Simulation summary

[r2SCAN] amorphous InGaZnO4 of low density (5.53 g/cm³), H atom (neighbours In at 1.78 Å (which has 3 O); nearest O at 2.73 and 2.77 Å) at an O vacancy holding one H (charge 0; as H on metal; the missing O was bonded to 4 In; nearest metals In at 2.1 Å, In at 2.2 Å, In at 2.6 Å, In at 2.7 Å and Ga at 3.6 Å) (remark: not checked against measurements; a learned potential made the glass; this form is never the stable one in HSE06): isotropic ¹H hyperfine coupling = 70.2 MHz, principal ¹H hyperfine value (smallest in size) = 68.8 MHz, principal ¹H hyperfine value (middle in size) = 69.7 MHz, principal ¹H hyperfine value (largest in size) = 72.1 MHz